First-principles data

According to PBE0-D3(BJ)//ωB97X-D3(BJ), the gas-phase dissociative electron attachment e⁻ + SiF(NMe2) → SiF + NMe2⁻ (remark: not checked against measurements) has a thermochemical onset at 0 K of 3.63 eV.
At the ωB97M-V//ωB97X-D3(BJ) level, the gas-phase dissociation RuMe(CO)⁻ → RuMe⁻ + CO (remark: not checked against measurements; a ground state's spin is unsure; spin-contaminated) shows a dissociation energy (T = 0 K) of 2.27 eV.
According to rev-vdW-DF2, B_Si in TiSi2(111) (C54 phase, Si termination, depth 4.4 Å) (indices refer to a cell with a < b < c) (remark: this method missed its lab check on pure metals; the clean surface is partly reconstructed) has a substitution energy of B for Si (B referenced to gas-phase BH3 minus 3/2 H2, Si to solid Si) of 0.31 eV.
According to HSE06 on r²SCAN geometries, a Ga atom (neighbours O at 1.79, 1.85, 1.85 and 1.91 Å; nearest metal Ga at 3.13 Å; 4.39 Å from the defect) at an O vacancy (charge +1; the missing O was bonded to 1 In and 2 Ga; nearest metals Ga at 1.7 Å, In at 1.8 Å, Ga at 2.5 Å, Zn at 3.4 Å and In at 3.4 Å) in a-InGaZnO4 at a low density of 5.53 g/cm³ (remark: a learned potential made the glass; this form is never the stable one in HSE06) has an integrated s spin density within the atom's PAW sphere of 0.003 electrons, a p component of the local spin magnetization in the PAW sphere of 0.003 electrons and a l = 2 spin population in the atom's PAW augmentation sphere of 0.002 electrons.
According to HSE06 + transition-state theory with r²SCAN prefactors, a single H2 molecule in an interstitial position in amorphous 1:3 In-Zn oxide (mean over sites next to voids) (remark: a learned potential made the glass; not checked against measurements) has a lg of the lowest-barrier H2 → metal–H + hydroxyl rate in s⁻¹, 0 charge state, 100 °C of 8.1, a lg of the lowest-barrier H2 → metal–H + hydroxyl rate in s⁻¹, 0 charge state, 250 °C of 9.3 and a lg of the lowest-barrier H2 → metal–H + hydroxyl rate in s⁻¹, 0 charge state, 400 °C of 9.9.
According to r²SCAN+rVV10, the reaction SiH3Me → SiH2Me* + H* (SiH3Me = methylsilane) on bare Ge(100), with buckled dimers (p(2×2)) (1.28 nm² cell) (remark: this method missed its lab check on barriers; a lower path may exist) has an activation energy from the adsorbed state of 0.61 eV and an energy of the transition state with respect to the separated reactants of 0.09 eV.
At the ωB97M-V with measured sublimation enthalpies and rev-vdW-DF2's formation energy of the solid level, the reaction 3 Mo(PF3)6(g) + 2 Si2Cl6(g) → Mo3Si(s) + 3 SiCl4(g) + 18 PF3(g) (remark: this method missed its lab check) shows a Δ_rH(298 K) of 5.01 eV.
At the rev-vdW-DF2//r²SCAN+rVV10 level, ZnEt2 adsorbed on bare MgO(100) (molecular adsorption, coverage 0.71 nm⁻²) (remark: not checked against measurements) shows an adsorption energy (negative if bound) of -0.62 eV.
At the r2SCAN level, an interstitial O atom (O_i) in hexagonal Ru [P63/mmc, #194] (most favorable position, O 4-fold coordinated by Ru, with respect to O in gaseous O2) (remark: this method missed its lab check on heats of solution) shows an E_sol (no ZPE) of 1.15 eV and a ZPE-corrected solution energy of 1.23 eV.
At the LAK ΔSCF on r²SCAN geometries level, an In atom (neighbours O at 2.08, 2.11, 2.13, 2.17, 2.21 and 2.27 Å; nearest metal Ga at 2.89 Å) in amorphous In-Ga-Zn-O (In:Ga:Zn = 1:1:2) (pristine structure from quench run 1) (remark: not checked against measurements; a learned potential made the glass) shows an E_B(In 3d) − ⟨E_B(In 3d, defect-free film)⟩ of -0.61 eV.
According to DD-PBE0, interstitial O in amorphous In-Ga-Zn oxide (In:Ga:Zn = 3:2:1) (at a site where it rests at charge 0 as a peroxide ion, with O bonded to In at 2.12 Å, In at 2.18 Å, and O bonded to In at 2.19 Å, In at 2.25 Å) (remark: a learned potential made the glass; not checked against measurements, and a related check on crystals missed; one site in one model) has a (0/2-) CTL below the CBM of 0.97 eV and a (0/2-) CTL above the VBM of 2.28 eV.
According to r2SCAN, substitutional Zr (ZrSi) in Si-I (uncharged defect, zirconium relaxed away from the ideal site) has an on-site spring constant k_min of zirconium in the most compliant direction of 5.3 eV/Å², an on-site IFC of Zr (intermediate axis) of 16.0 eV/Å² and an on-site force constant of Zr along the stiffest direction of 16.0 eV/Å².
According to RPBE//rev-vdW-DF2, N2 on Co/Si-terminated CoSi(100) with 9.4 preadsorbed SiCl per nm² (slab area 1.17 × 10⁻¹⁴ cm² per cell) (remark: the same calculation in rev-vdW-DF2 missed its lab check on clean surfaces; it binds differently on the clean surface) has an E_ads − E_ads(clean surface), positive if weaker of 0.63 eV.
At the r²SCAN on r²SCAN+rVV10 geometries level, Sn dopant on the Al sublattice at the (11-20)-plane 180° domain wall in wurtzite AlN (armchair inversion domain boundary, charge state +1, one defect per 107 Å² of wall area) (remark: not checked against measurements; uncorrected for its images' field, which can attract the wall) shows an energy of attraction between the defect and the domain wall (negative if they repel) of 0.000 eV and an unsigned energy difference of the defect between the two domains of 0.000 eV.
At the RPBE on rescaled r²SCAN geometries level, cubic Au [Fm-3m, #225] (remark: not checked against measurements) shows a ballistic conductance per cross-sectional area of the bulk crystal for [1-21] transport at room temperature of 0.836 ×10¹⁵ S/m².
At the PBE0-D3(BJ)/SMD//B3LYP-D4 level, the aqueous cleavage of the Si-N bond of Si(NH2)2-NH in the ring Si(NH2)2NH(SiH2NH) (a cluster model of silicon nitride) by HF with H3O⁺ (3 extra explicit H2O, [preassociated etchant] = 1 M, associative alternative to the lowest-energy path found) (remark: this method missed its lab check; ωB97M-V's Si-N barriers are far below those from measured etch rates) shows an activation free energy at 25 °C (largest rise from the reactants or any earlier minimum) of 23.6 kJ/mol.
At the DD-PBE0 level, N on O's site in amorphous In2O3 (at an O site originally bonded to In at 2.04 Å, In at 2.05 Å, In at 2.10 Å, Fermi level at the conduction band minimum, against ½N2 and ½O2) (remark: a learned potential made the glass; not checked against measurements, and a related check on crystals missed; a single hole may be bound too weakly; one site in one model; may include the glass's own relaxation) shows a formation energy in charge state 0 of 4.56 eV.
At the r²SCAN+rVV10 with HSE06 band edges level, Sc on Mo's site in 2H-MoS2 [P63/mmc] (in the growth that favours it most, with chemical potentials relative to the elements of -5.54 eV for Sc and -2.97 eV for Mo) (remark: not checked against measurements) shows a formation energy at the VBM for charge state 0 of 2.76 eV, a formation energy at the VBM for charge state -1 of 2.94 eV, a formation energy at the VBM for charge state -2 of 3.88 eV and a formation energy with the Fermi level at midgap of 2.20 eV.
At the HSE06 + transition-state theory with a kT/h prefactor level, a Si dangling bond bonded to two Si atoms and one Ge atom near the interface of a HfO2/SiO2 gate stack on strained Si0.75Ge0.25(001), Si0.75Ge0.25 at the in-plane lattice constant of Si (0.4 Å into the Si0.75Ge0.25 from interface 1, the upper (001) face of Si0.75Ge0.25 against SiO2, total charge 0, reaction: among the atoms of Si• + HF, a step that breaks Ge-Si, Hf-F and O-H and forms Si-F and Si-H) (remark: one path at one site in one model; a more direct path may be much lower; not checked against measurements) shows a log10 of the ZPE-corrected forward rate constant in s⁻¹ at 125 °C of -22.4, a log10 of the ZPE-corrected forward rate constant in s⁻¹ at 400 °C of -7.7, a log10 of the backward rate constant in s⁻¹, including ZPE correction, at 125 °C of -12.0 and a log10 of the backward rate constant in s⁻¹, including ZPE correction, at 400 °C of -1.6.
At the RPBE ΔSCF on r²SCAN+rVV10 geometries level, an O atom (in C3NiO3; bonded to C; O-C 1.17 Å; one of 2 alike) of reacted Ni(CO)4 (split into C3NiO3 (on Al and Ni) and CO (on Ni)) on pristine NiAl (110) facet (1.08 nm⁻² coverage) (remark: not checked against measurements; other products may be lower) shows an O 1s binding energy plus the adsorbate-free surface's work function minus the 1s binding energy of O bonded to C in gaseous Ni(CO)4 of -4.11 eV.
According to r²SCAN with HSE06 band edges, As on O's site in rutile GeO2 [P42/mnm] (remark: this method missed its lab check on levels) has a ZPL energy for hole capture by the -1 charge state of 3.58 eV, a reorganization energy for hole capture by the q = -1 defect of 0.95 eV, a mean phonon energy ħω for hole capture at q = -1 of 61 meV, a lower bound on the Huang–Rhys factor S for hole capture in charge state -1 of 15.5, a classical hole capture barrier from the configuration coordinate diagram (initial charge -1) of 1.82 eV and a free-to-bound emission linewidth at room temperature (hole capture in charge state -1) of 0.62 eV.
At the r²SCAN+rVV10 level, the band of the O-H stretch of hydrogen-bonded OH bonded to In and Si (one mode per cell) at the reacting site after the step O-H* + InMe3 → O-InMe2* + CH4 on (101) surface of α-cristobalite SiO2 with 4.9 Q³ silanols/nm² (computational cell 1.6 nm² in area) (remark: such values missed their lab check in r2SCAN+rVV10; the product may have lower forms; rough for a hydrogen-bonded group) shows a Morse-estimated fundamental ν_01 of 3375 1/cm.
According to PBEsol, Ag_Mo at a ⟨100⟩-type edge dislocation in cubic Mo [Im-3m, #229] (Burgers vector b = ⟨100⟩, ξ = ⟨011⟩, glide on (011), linear defect density of 1 per 8.9 Å) has a shortest bond length of Ag at the dislocation core of 2.64 Å, a Löwdin charge on Ag at the dislocation core of 0.48 e, a core-centre distance of the minimum-energy site of 1.4 Å and a ΔV/V (Voronoi) of its most favorable site in the clean core of 23.7 %.
At the r²SCAN-D4/SMD//B3LYP-D4 level, the aqueous cleavage of the Ti-N bond of Ti(OOH)(OH)2-NHTi(OH)3 (a cluster model of titanium nitride in peroxide) by acid hydrolysis with H3O⁺ (3 further explicit waters, etchant at 1 mol/L, hydrolysis) (remark: this method missed its lab check; the change with temperature is unreliable; the metal has fewer neighbors than in many solids, so may react far more easily than its film; the metal may hold too few waters; ωB97M-V's barriers on metals are below measured ones; forms with a further bridge, which can be much lower, were left out) shows a base-10 logarithm of the per-bond Eyring rate in s⁻¹ at 80 °C and an etchant concentration of 1 mol L⁻¹ of 7.9 and a base-10 logarithm of the per-bond Eyring rate in s⁻¹ at 160 °C and an etchant concentration of 1 mol L⁻¹ of 6.9.
At the r²SCAN+rVV10 level, ferroelectric orthorhombic (Pca2_1) Hf0.5Zr0.5O2(001) sandwiched between short-circuited Si-terminated CoSi2(001) electrodes (film: 16 cation layers of ordered alloy, electrodes: fluorite-type CoSi2 strained to film, model: abrupt and single-domain, polarization reference: cubic fluorite) (remark: not checked against measurements; the electrode is strained by up to 5.1%) shows a ratio of the out-of-plane polarization in the middle of the film to that of the bulk of 100 %.
According to r²SCAN on r²SCAN+rVV10 geometries, a free-standing (010) film of 6 cation layers cut from polar orthorhombic (Pca21) Hf0.5Zr0.5O2 (polar axis c, Hf and Zr in alternate planes, with 2 HCl taken up on each face per 27 Å² cell) (remark: not checked against measurements) has an E_surf (mean of both faces, relative to the crystal and free HCl at 0 K) of -0.25 J m-2, a relative energy ΔE taking the bulk m-phase (P21/c) and isolated HCl at 0 K as zero of -15.1 meV per cation, a parent-crystal ΔE vs. bulk monoclinic (P21/c) of 54.6 meV per cation and a total-energy change on adsorption per HCl added to the pristine slab (negative if stabilizing) of -1.835 eV.
At the r²SCAN+rVV10 level, the reaction Si-N + HBr → Si-Br + H-N of one molecule with one Si-N bond in Si36N22C28H54 model of a-SiCN:H at 39 at% H (at one 1.77 Å bond picked for a low transition state, with the attacked Si bonded to 1 H, 1 N and 2 C, and the leaving N to 1 H and 2 Si at angles of 114° and 121° to the bond, before the molecule comes) (remark: the glass is a bond-switching model) shows a Bader effective charge of the Si being attacked of 2.83 e and an AIM charge on the departing nitrogen atom of -1.95 e.
At the HISS level, Ir on the Hf site (IrHf) in monoclinic HfO2 [P21/c, #14] (overall spin moment 3 μB when the defect charge is +2, 2 μB when it is +1, metastable arrangement when it is +1) (remark: the spin is unsure; this method missed its lab check) shows a (2+/+) CTL above the VBM of 1.13 eV and a (2+/+) CTL below the CBM of 5.45 eV.
At the G0W0@PBEsol on r²SCAN+rVV10 geometries level, orthorhombic TaRbO3 [Amm2, #38] (remark: not checked against measurements; one mode may be slightly unstable) shows a theoretical E_g of 3.84 eV.
According to r²SCAN+rVV10, SiH2Cl2 adsorbed on NH2/NH3-terminated AlN(0001), 3 NH2 and 1 NH3 per 4 top Al atoms (molecular adsorption, coverage 1.00 nm⁻²) (remark: the slab has an unscreened polarization field) has a slab deformation energy of 0.01 eV, an adsorbate distortion energy of 0.00 eV, an adsorbate-surface interaction energy E_int at the adsorbed geometry of -0.37 eV, a nonlocal correlation contribution to the adsorption energy (dispersion) of -0.23 eV, a ΔZPE_ads of 0.01 eV and a highest harmonic vibrational frequency of the adsorbate of 2284 1/cm.
At the r2SCAN level, the 11 O atoms (those within 4 Å of the defect) at an O vacancy holding one H (charge -1; as H on metal; the missing O was bonded to 3 In; nearest metals In at 1.6 Å, In at 2.1 Å, Ga at 3.1 Å, In at 3.5 Å and In at 3.6 Å) in amorphous ternary oxide containing indium and gallium in a mole ratio of 1 to 1 (remark: not checked against measurements; a learned potential made the glass; it may ionize in a larger cell; metals trap two of the electrons, and in HSE06 such forms are almost never as stable as charge +1; without the cell's charged background, about 0.2 eV higher per unit of positive charge) shows an average defect-induced change in the initial-state O 1s binding energy of the same atoms of -0.12 eV.
According to r²SCAN-D4//ωB97X-D3(BJ), the gas-phase dissociative electron attachment e⁻ + SiCl2(OiPr) → SiCl(OiPr) + Cl⁻ (remark: not checked against measurements) has a thermochemical onset at 0 K of -0.56 eV.